Calculated properties

1. TaRu6Ga5 (Cmmm, orthorhombic), (010) surface plane, 19.2 Å film: rMS-RPBEl DOS near E_F (about ±0.2 eV) 0.718 states/eV per atom
2. Ti6N2O (P-31m, trigonal), (10-10) surface plane, 8.9 Å film: HISS DOS near E_F (about ±0.2 eV) 0.370 states/eV per atom
3. Ta4GaB (P4/mcc, tetragonal), (101) surface plane, 9.6 Å film: DFT (r2SCAN) DOS near E_F (about ±0.2 eV) 0.652 states/eV per atom
4. CrTiZrN3 (I4mm, tetragonal), (110) surface plane, 4.3 Å film: DFT (r2SCAN) DOS near E_F (about ±0.2 eV) 0.417 states/eV per atom, spin polarization ratio near the Fermi energy 1.28 %, maximum local spin moment 2.812 μ_B